Computed values

crystal, symmetry, system, method, remark, result, measured
Mg2Hg3Te4Se, I-4m2, -, HSE, -, lattice constant a 4.564 Å; lattice constant c 31.72 Å; density 6.231 g/cm³; mean distance to the nearest neighbour 2.761 Å; mean distance from Te to its 4 nearest neighbours 2.819 Å, -
PtNi5GeSi5, Pm, "neutral B interstitial, 24-atom cell", r2SCAN+rVV10, -, density of states within about 0.4 eV of the Fermi level 0.314 states/eV per atom, -
HfZrSbAs, P6_3mc, -, mBEEF, -, density of states within about 0.4 eV of the Fermi level 0.302 states/eV per atom, -
Ta5Se4, I4/m, -, r²SCAN, -, density of states within about 0.4 eV of the Fermi level 0.476 states/eV per atom, -
Mg2Ga (10-10), P-62m, 18.7 Å thick, PET-OMat-S (machine-learned potential), -, surface energy 0.58 J/m2, -
Ta2Te8ICl, P1, -, rev-vdW-DF2, -, mean distance from Cl to its 2 nearest neighbours 2.896 Å, -
Ti2SnN, R3m, -, PET-MAD-S 1.6 (machine-learned potential), -, bulk modulus 134 GPa, -
Ta2Mo3, R-3m, "neutral Ta-on-Mo antisite (next to 4 Mo and 4 Ta), 35-atom cell", r2SCAN+SOC, -, density of states within about 0.4 eV of the Fermi level 0.503 states/eV per atom, -
Nb3WSeTe7, Cm, "Sb substituting for Se, 1 in 4", rev-vdW-DF2, "doubtful: the cells may differ in a second way, such as a distortion that only some of them made, so their differences needn't come from the stated change", density of states within about 0.4 eV of the Fermi level 0.674 states/eV per atom, -
TaNi3, P6_3/mmc, "V_Ni (q = 0), Ni-rich limit, 24-atom supercell", mBEEF, doubtful: it includes the strain energy of another functional's geometry, formation energy 2.05 eV, -
K8Au2TeCl5, Cmmm, dopants on mutually distant sites, HSE, -, net spin moment of the cell 2 μB; largest spin moment on one atom 0.665 μB, -
Al3GaTeSeS2, Pm, -, DFT-LDA, -, hole mass (harmonic mean over directions) 0.750 m_e, -
LaGaTeSe, Pm, -, r²SCAN, -, mean distance from Se to its nearest neighbour 2.732 Å, -
CaHfO3 (calcium hafnate), R-3, "(11-20) surface plane, 5.5 Å thick", HISS, -, electron affinity 1.67 eV, -
CrPt5 (010), Cmmm, 11.7 Å thick, HISS, -, calculated band gap 0.00 eV, -
Nb3Pd, Cmmm, -, r²SCAN, -, lattice constant a 3.420 Å; lattice constant b 4.406 Å; lattice constant c 9.077 Å; density 9.353 g/cm³; mean distance to the nearest neighbour 2.773 Å; shortest distance between two atoms 2.767 Å, -
hexagonal copper(I) phosphide, -, -, GGA-PBEsol, -, formation energy -0.06 eV/atom, "formation enthalpy -129 kJ/mol (298 K, relative to white phosphorus)"
ZrMo2ReS8, Pmm2, "Fe substituting for Mo (site 2 of 2), 1 in 4", BEEF-vdW, doubtful: it includes the strain energy of another functional's geometry, substitution energy 1.40 eV, -
Zr6Ti12O, R-3m, "V_Ti (q = 0) (13-fold site), relative to the pure elements, supercell of 38 atoms", r²SCAN, -, formation energy 2.24 eV, -
Heusler TiCu2Al, -, "Li_Al, 1 out of 8", GGA-PBEsol, -, density of states within about 0.4 eV of the Fermi level 0.409 states/eV per atom, -
CdHgZn2S4, I-4, -, GGA-PBEsol, doubtful, static dielectric constant 11.8, -
ilmenite-type zinc metatitanate, -, "Rh_Ti, 1 out of 8", DD-r2SCANH, -, calculated gap between filled and empty levels 1.989 eV; net spin moment of the cell 1 μB; largest spin moment on one atom 0.722 μB, -
SrMg3Cu (001), P2_1/m, 13.7 Å thick, GGA-PBEsol, -, calculated band gap 0.00 eV, -
TiNiGeSi (100), Pmn2_1, 3.8 Å thick, vdW-DF-cx, -, calculated band gap 0.00 eV, -
Na3BaCa2Sb2Bi, Amm2, -, HSE, -, formation energy -0.88 eV/atom, -
TiTa2Nb5, I4/mmm, "Ti_Nb (q = 0) (next to 8 Nb), 32-atom supercell", GGA-PBEsol, -, density of states within about 0.4 eV of the Fermi level 1.518 states/eV per atom, -
Rh3Cu4, I4/mmm, -, r²SCAN, -, lattice constant a 2.683 Å; lattice constant c 24.40 Å; density 10.65 g/cm³; mean distance to the nearest neighbour 2.541 Å; shortest distance between two atoms 2.486 Å, -
2H delafossite YCuO2 (11-20), -, 7.0 Å thick, HSE, -, calculated band gap 3.44 eV, bulk YCuO2 (phase not stated): optical gap 3.5 eV
Ti2IrCo2PtAl2, P-4m2, -, SevenNet-0 (machine-learned potential), -, formation energy -0.85 eV/atom, -
Sr2HgAsSb (100), Cmc2_1, 4.6 Å thick, sX-LDA, -, calculated band gap 0.41 eV, -
Ir3PtAl4, P4/mmm, -, HSE, -, density of states within about 0.2 eV of the Fermi level 0.134 states/eV per atom, -
CuCd6InO8, P-42m, "Na_Cd (site 3 of 3), 1 out of 12", N12, doubtful: it includes the strain energy of another functional's geometry, substitution energy -0.48 eV, -